DFT results

A neutral vacant strontium site in ZrAg₂Sr₂S₅ [C2/m] (30-atom cell) was studied in r2SCAN, where its average outward relaxation of the first-neighbor shell around the defect equals 0.160 Å and its maximum displacement of a host atom from its unrelaxed position equals 0.731 Å.
LiNa₃O₄ [Cm] was studied in r2SCAN, where its ρ_calc equals 2.299 g/cm^3, its mean nearest-neighbour (NN) spacing equals 1.840 Å, its a equals 8.642 Å, its cell parameter along the b axis equals 3.984 Å, its length of lattice vector c equals 6.224 Å and its β (conventional cell) equals 109.4 deg.
Within r²SCAN+D3(BJ), In₃Se(10-10) [R-3m] (5.7 Å film) is found to have a calculated bandgap of 0.00 eV.
Within PBEsol, a hafnium-on-cobalt substitution (site 1 of 2) in C14 Co₂Ta [P6₃/mmc] (1 in 24) is found to have a substitution energy of 0.74 eV.
Within optB86b-vdW, Ni₃Pd₂Pt₂Fe [P2/m] is found to have a density of states N(E) averaged over approximately E_F ± 0.4 eV of 1.281 states/eV per atom, a spin polarisation near the Fermi level of -50.01 % and a largest local magnetic moment (spin contribution) of 3.038 μ_B.
Within r2SCAN, Hf2Zr6AsP7 [P4/mmm] (far pair) is found to have a density of states N(E) averaged over approximately E_F ± 0.4 eV of 0.430 states/eV per atom and a pair binding energy (negative = bound) of 0.070 eV.
Within HSE06, BeCN₂ [I-42d] is found to have a calculated smallest direct gap of 5.922 eV.
Fr₆H₂BrF₃ [Cm] was studied in PET-MAD-S 1.6 (machine-learned potential), where its bulk modulus B_0 equals 16 GPa.
Sn₄AgSb₅(1 0 0) [I4/mmm] (8.5 Å film) was studied in SOGGA (remark: doubtful: it includes the strain energy of another functional's geometry), where its γ_surf equals 0.51 J/m2.
Within PBEsol, Hf₆C₅O [C2/m] (remark: without LO-TO splitting) is found to have a highest phonon wavenumber at q = 0 (without LO–TO splitting) of 686 cm^-1.
Within r2SCAN, a hydrogen-on-germanium substitution in zinc-blende SiGe (1 in 27) is found to have an a of 5.530 Å, an average distance from the dopant site to its 4 nearest neighbors of 2.445 Å and a ΔV/V (per-atom volumes) of -0.798 %.
Within WC, a nickel-on-palladium substitution in PdLuAs [P31m] (1 in 9) (remark: doubtful: it includes the strain energy of another functional's geometry) is found to have a substitution energy of 0.62 eV.
Within HSE06, a zirconium-on-hafnium substitution in SnPdHf [P6₃mc] (1 in 12) is found to have a substitution energy of -0.33 eV.
Within r2SCAN, SrFe2NAs [Cmcm] is found to have a density of states N(E) averaged over approximately E_F ± 0.4 eV of 0.711 states/eV per atom.
Within PBEsol, AlZnCuNi(1 1 0) [F-43m] (6.1 Å film) is found to have a workfunction of 4.81 eV.
A neutral Cu-on-Ru antisite in Sc4RuCu2Zn [R-3m] (32-atom cell, from the pure elements) was studied in LDA (remark: doubtful: it includes the strain energy of another functional's geometry), where its defect formation energy equals 0.94 eV.
Within PBEsol, CuMgAs(11-20) [P3m1] (8.2 Å film) is found to have a γ_surf of 0.61 J/m2.
Within r2SCAN, Ga₈Au₅AgSr₂ [I4mm] (remark: doubtful: it includes the strain energy of another functional's geometry) is found to have an E_f of -0.44 eV per atom.
An aluminum-on-zinc substitution (site 4 of 4) in Zn₄Mg₂SSe₅ [P3m1] (25% Al) was studied in PBEsol (remark: doubtful), where its total magnetization of the cell equals 0.123 μ_B and its largest local magnetic moment (spin contribution) equals 0.032 μ_B.
Within r²SCAN+SOC, Au₄Si(0 0 1) [C222₁] (3.9 Å film) is found to have a workfunction of 4.83 eV.
SnY₅Te₄ [I4/m] was studied in r2SCAN, where its density of states N(E) averaged over approximately E_F ± 0.4 eV equals 0.463 states/eV per atom.
Within r2SCAN, a neutral vacant gold site in AuAgBa₂Sb₂ [P-6m2] (24-atom cell) is found to have an average outward relaxation of the first-neighbor shell around the defect of -0.027 Å and a maximum displacement of a host atom from its unrelaxed position of 0.052 Å.
Within HSE06, Os₂GdSi₂(1 0 0) [I4/mmm] (8.3 Å film) is found to have a density of states N(E) averaged over approximately E_F ± 0.2 eV of 0.484 states/eV per atom, a spin polarisation near the Fermi level of 13.32 % and a largest local magnetic moment (spin contribution) of 7.176 μ_B.
Sn₆B₃O₉Br₂Cl [R3] was studied in SevenNet-0 (machine-learned potential), where its highest Gamma-point phonon wavenumber of the calculated cell equals 1161 cm^-1 and its mixing energy relative to Sn₂BO₃Br and Sn₂BO₃Cl in the P321 structure equals 1.599 meV/atom.
Within PBEsol, Al₄Se₃S₂ [C2/m] is found to have an average volume per atom of 19.3 Å³/atom.
Within PBEsol, Sr₂KCsSTe₂ [Cm] is found to have a polycrystalline transverse sound velocity of 1.241 km/s and a θ_D from elastic constants of 122.9 K.
Within rev-vdW-DF2, a free-standing 2D crystal of TiS₃ is found to have a valence band maximum below the vacuum level of 5.51 eV.
2H-AlAgO₂(10-10) (12.5 Å film) was studied in PBEsol, where its electron affinity (EA) equals 4.11 eV.
Sn₂GeSi(1 0 0) [Ama2] (8.5 Å film, hydrogen-capped) was studied in HISS, where its calculated bandgap equals 1.68 eV.
MoRb₂OBr₅ [I4mm] was studied in WC, where its largest local magnetic moment (spin contribution) equals 0.831 μ_B.
GaSc2N3 [Imm2] was studied in PET-OMat-S (machine-learned potential), where its average volume per atom equals 13.7 Å³/atom.
Co substituting for Ti in L12 TiAl3 [Pm-3m] (1 in 8) was studied in r2SCAN, where its density of states N(E) averaged over approximately E_F ± 0.4 eV equals 0.455 states/eV per atom.